Calculated properties

DFT-HSE06 run on C2 Ge2 Si3 (space group No. 8), neutral Ge vacancy (site 3 of 4), 42-atom supercell, referenced to the pure elements (remark: doubtful: it includes the strain energy of another functional's geometry) finished: formation energy = 4.90 eV
DFT-PBEsol run on Ca2 Cu1 O3 (space group No. 71), Na-on-Ca substitution, 1/10 substitution finished: substitution energy = 3.01 eV
DFT-PBEsol run on SrRu2O6 (space group P-31m), (10-11) surface, 10.2 Å film finished: work function = 4.92 eV
DFT-r2SCAN run on β-Nb2C finished: lattice constant a = 5.431 Å, lattice constant c = 4.948 Å [measured: a = 5.417, c = 4.972 Å (hexagonal)]
DFT-HSE06 run on Ir1 Pt3 Sb8(0001) surface (space group No. 148), 7.5 Å slab finished: work function = 4.57 eV
DFT (LDA) run on Fe1 Ni4 Pd1(110) surface (space group No. 12), 12.8 Å slab finished: work function = 4.64 eV
MACE-MPA-0 (machine-learned potential) run on As2 Na5 Rb1 (space group No. 71) finished: formation energy = -0.36 eV/atom
DFT-PBEsol run on Cl6 Na1 Tl2 Y1(11-20) surface (space group No. 148), 3.8 Å slab finished: surface energy = 0.31 J/m2
DFT-HSE06 run on In1 P1(001) surface (space group No. 136), 18.7 Å slab finished: electron affinity = 4.07 eV [measured: In1 P1 (zincblende, F-43m): electron affinity = 4.35 eV (300 K)]
MEAM (force field) run on Co1 Pd3 (space group No. 139) finished: volume = 13.6 Å³/atom
rVV10 run on Mo1 S1 Te3 Ti1 (space group No. 156), vanadium-on-Ti substitution, 1/4 substitution finished: substitution energy = 1.20 eV
DFT-r2SCAN run on Li2PbSnS2Se2 (space group C2), As substituting for S, 1 in 8 finished: net spin moment of the cell = 1 μB, largest spin moment on one atom = 0.398 μB